Computed values

We ran DFT (r2SCAN) on UIr (Cmcm) and found that its modulus of rigidity (G) is 26 GPa and its E-modulus is 74 GPa.